monoclinic RhScO3 [P2_1/c], (1 0 -1) slab, top layer half a layer of O, then Sc, from the bulk band edges | r²SCAN | E_vac − E_CBM: 3.32 eV
rhombohedral SrBa2TeO6 [R-3], point defect v_Ba | HSE06 (remark: further charges may be stable) | (0/−) level relative to the valence band maximum: 0.77 eV | (0/−) level's depth below the conduction band minimum: 4.51 eV | (−/2−) level relative to the valence band maximum: 0.93 eV | (−/2−) level's depth below the conduction band minimum: 4.35 eV
diamond cubic Si [Fd-3m], point defect P_i | r2SCAN with HSE06 band edges | number of singly occupied orbitals in the +1 charge state: 0.00 | number of singly occupied orbitals in the 0 charge state: 1 | number of singly occupied orbitals in the -1 charge state: 0.00
orthorhombic GaBi3S6 [Cmc2_1], point defect Bi_Ga | r2SCAN+rVV10 with HSE06 band edges (remark: further charges may be stable) | zero-phonon transition energy for electron capture by the q = +1 defect: 1.49 eV | Franck-Condon shift d_FC for capture of an electron by a center of charge +1: 0.36 eV | ⟨ħω⟩ (e⁻ capture, initial q = +1): 31 meV | lower bound on the Huang–Rhys factor S for electron capture in charge state +1: 11.7 | classical barrier height E_b for radiationless electron capture at defect charge +1: 0.90 eV | PL band maximum ħω_max for radiative capture of a CBM electron in charge state +1: 1.13 eV
LiTa0.875Nb0.125O3 [R3c], disordered solid solution | r²SCAN | formation enthalpy: -2.93 eV atom⁻¹
Ni1.5Co0.5MnSn [Fm-3m], disordered solid solution | r²SCAN | site-averaged size of the atomic-sphere spin moment on cobalt: 1.52 μ_B | site-averaged size of the atomic-sphere spin moment on nickel: 0.37 μ_B | site-averaged size of the atomic-sphere spin moment on manganese: 3.76 μ_B
orthorhombic Nd2Te3 [Pnma], (1 0 1) slab, top layer Te, then Te and Te | r2SCAN+rVV10 (remark: 4f levels left out) | computed forbidden gap width at the crystal surface: 0.14 eV
tetragonal ZrO2 [P4_2/nmc], point defect Cu_Zr, in the growth that favours it most | r2SCAN with HSE06 band edges (remark: further charges may be stable) | ΔH_f (E_F = E_VBM + E_g/2): 1.27 eV
β-Ga2O3 [C2/m], N on O's site next to N on O's site | HSE06 (remark: shallow levels aren't counted) | most positive stable net charge: 3 e | most negative stable charge state: -2 e
cubic Mn [I-43m], (1 1 0) slab, top layer 2 Mn, then 2 Mn and Mn | r²SCAN | half the trace of the surface stress tensor (tensile positive): 0.4 N/m
orthorhombic AgCu7 [Pmmm], (0 1 1) slab, top layer half a layer of Cu, then Cu, Cu, Cu and Ag | r²SCAN | surface energy: 1.65 J m-2
monoclinic VAlO4 [C2/m], point defect Mg_Al | r2SCAN with HSE06 band edges | number of singly occupied orbitals in the +1 charge state: 0.00 | number of singly occupied orbitals in the 0 charge state: 1 | number of singly occupied orbitals in the -1 charge state: 0.00
tetragonal ordered CuIn0.5Al0.5Te2 [I-4], point defect Cu_In | r2SCAN+rVV10 with HSE06 band edges | number of singly occupied orbitals in the 0 charge state: 0.00 | number of singly occupied orbitals in the -1 charge state: 1 | number of singly occupied orbitals in the -2 charge state: 0.00
normal spinel TiMg2O4 [Fd-3m], point defect Cl_O, in the growth that favours it most | r2SCAN with HSE06 band edges (remark: further charges may be stable) | ΔH_f (E_F = E_VBM + E_g/2): 0.99 eV
monoclinic Cu2Ba2P2Te2O13 [C2/c], point defect v_P (q = 0), P-rich | r²SCAN | unrelaxed E_form: 15.72 eV | Δμ_tot: 1 μ_B
rhombohedral InS [R3m], point defect N_S, site 3a at 0 0 0.29 | r2SCAN+rVV10 with HSE06 band edges | zero-phonon transition energy for electron capture by the q = 0 defect: 0.95 eV | Franck-Condon shift d_FC for capture of an electron by a center of charge 0: 0.18 eV | ⟨ħω⟩ (e⁻ capture, initial q = 0): 25 meV | lower bound on the Huang–Rhys factor S for electron capture in charge state 0: 7.2 | classical barrier height E_b for radiationless electron capture at defect charge 0: 0.86 eV | PL band maximum ħω_max for radiative capture of a CBM electron in charge state 0: 0.78 eV
wurtzite-stannite Cu2ZnGeS4 [Pmn21], (120) surface, ending in CuS over ZnS and CuS, from the bulk band edges | HSE06 | ionization potential: 5.49 eV
tetragonal ordered Mg0.5Zn0.5S [P-4m2], (0 0 1) slab, top layer half a layer of Zn, then S, from the bulk band edges | r²SCAN | ionization potential: 6.39 eV
WMoSe4 [Cmm2], interstitial H | r2SCAN+rVV10 with HSE06 band edges (remark: further charges may be stable) | zero-phonon energy for hole capture at a centre of charge 0: 1.02 eV | reorganization energy for hole capture by the q = 0 defect: 0.14 eV | mean phonon energy of the q → q + 1 hole-capture transition with q = 0: 37 meV | S (Huang–Rhys, lower bound) for h⁺ capture at q = 0: 3.7 | classical barrier ΔE_b for non-radiative hole capture in the 0 charge state: 1.39 eV | free-to-bound emission peak (radiative hole capture, initial q = 0): 0.88 eV
orthorhombic W3Y2O12, point defect Nb_W, site 8d at 0.14 0.11 0.38 | r2SCAN with HSE06 band edges (remark: further charges may be stable) | zero-phonon transition energy for electron capture by the q = 0 defect: 4.62 eV | Franck-Condon shift d_FC for capture of an electron by a center of charge 0: 0.98 eV | ⟨ħω⟩ (e⁻ capture, initial q = 0): 60 meV | lower bound on the Huang–Rhys factor S for electron capture in charge state 0: 16.4 | classical barrier height E_b for radiationless electron capture at defect charge 0: 3.36 eV | PL band maximum ħω_max for radiative capture of a CBM electron in charge state 0: 3.63 eV
rhombohedral ordered SnTe0.5Se0.5 [R3m] | r2SCAN+rVV10 | work function difference ΔΦ between the two faces of the monolayer: 1.19 eV | layer thickness z_max − z_min from atomic coordinates: 6.40 angstrom | layer strain upon isolation from the bulk: -4.4 % | bulk layer spacing d: 8.17 angstrom | distance of closest approach between atoms of different layers: 3.65 angstrom
bixbyite In2O3, (O_i + Hf_In) complex | PBE0 | association energy for Hf_In (q = +1) + O_i (q = +1) → (Hf_In-O_i) (q = +2) (positive = bound): -0.10 eV | association energy for Hf_In (q = +1) + O_i (q = 0) → (Hf_In-O_i) (q = +1) (positive = bound): 0.64 eV | association energy for Hf_In (q = +1) + O_i (q = -2) → (Hf_In-O_i) (q = -1) (positive = bound): 1.43 eV
ZnO0.031S0.969 [F-43m], disordered solid solution | r²SCAN | atomic volume: 19.3 Å³/atom
orthorhombic TlF [Pbcm], (2 0 1) slab, top layer Tl, then F, Tl and F | r2SCAN+rVV10 | surface energy: 0.27 J m-2